Task: estimate the transition-state theory on rev-vdW-DF2//r²SCAN+rVV10 result for the reaction O-H* + Mo(NtBu)2(NMe2)2 → O-Mo(NtBu)2(NMe2)* + HNMe2 (Mo(NtBu)2(NMe2)2 = bis(tert-butylimido)bis(dimethylamido)molybdenum) on methyl-terminated amorphous SiO₂ with residual OH (2.8 Si-CH₃ and 1.4 OH per nm²), a model of SiOCH (lateral cell area 1.45 nm², under 10 Pa of gas) (remark: this method missed its lab check on sticking probabilities; one patch of a glass that a learned potential made; the slab may have a lower form).
Answer: Arrhenius activation energy at 250 °C, relative to the adsorbed state 0.13 eV, lg(k/s⁻¹) for the reaction starting from the adsorbed state, 250 °C 11.2, log10 of the rate constant of the reverse reaction in s⁻¹ at 250 °C 7.2 and log10 of the reaction probability at 250 °C -0.7

Q: What does transition-state theory on r²SCAN+rVV10 give for the reaction N-H* + Ru(EtCp)(dmpd) → N-Ru(EtCp)* + Hdmpd (Ru(EtCp)(dmpd) = (2,4-dimethylpentadienyl)(ethylcyclopentadienyl)ruthenium) at a full inhibitor layer of acetic acid (bound by AcOH + NH2* → C2H3O2* + NH3; 4.3 per nm²), less one molecule per cell, on amorphous Si3N4 with 4.3 NH2 and 4.3 NH per nm² (1.16 nm² cell, gas at 10 Pa) (remark: not checked against measurements; from a constrained structure, not a true saddle; its edge-sharing tetrahedra may be unusually reactive; one patch of a glass that a learned potential made; the slab has a lower form; with estimated vibrations)?
A: The Arrhenius activation energy at 250 °C, relative to the adsorbed state is 3.15 eV, the log10 of the prefactor of the reaction from the adsorbed state in s⁻¹ at 250 °C is 14.3, the lg(k/s⁻¹) for the reaction starting from the adsorbed state, 250 °C is -16.0, the log10 of the rate constant of the reverse reaction in s⁻¹ at 250 °C is 4.5 and the log10 of the reaction probability at 250 °C is -26.3.